First-principles data

Q: What does PBEsol give for the band of the symmetric C-H stretch of CH2 bonded to two C (one mode per cell) at the reacting site before the step O-H* + O-Ru(EtCp)* → (O)2Ru* + EtCpH (earlier: Ru(EtCp)(dmpd) binds at O-H and loses dmpd as Hdmpd; dmpd = 2,4-dimethylpentadienyl) on amorphous SiO2 with 4.1 OH per nm² (1.5 nm² cell) (remark: such values missed their lab check in r2SCAN+rVV10; one small patch, and a learned potential made the glass)?
A: The harmonic normal-mode frequency is 2923 1/cm.

Q: What does rev-vdW-DF2 give for the band of the C-H stretch of CH3 bonded to N (mixed with the antisymmetric C-H stretch of CH3 bonded to N; the higher in wavenumber of 2 such; 3 modes per cell) at the reacting site after the step Ti(NMe2)4 → Ti(NMe2)3* + NMe2* on bare (111)-oriented Ir (1.0 nm² cell) (remark: such values missed their lab check in r2SCAN+rVV10; the product may have lower forms)?
A: The intensity-weighted centroid of the harmonic frequencies is 2909 1/cm.